DFT results

| Compound | Space group | Functional | Nearest neighbours (In–S) [Å] | Nearest neighbours (Gd–S) [Å] |
|---|---|---|---|---|
| GdIn3S6 | P21/m, monoclinic | DFT (r2SCAN) | 2.54 | 2.77 |